DFT results

## CsRb5Au2Ge8 (Pmm2), -2.4% biaxial strain in the (001) plane
GGA-PBEsol results
calculated direct gap Eg,dir: 0.965 eV

## LuLaIr6B4 (No. 191)
GGA-PBE results
unit cell dimension a: 5.472 Å
c: 6.375 Å
theoretical density: 15.17 g/cm³
mean NN distance: 2.381 Å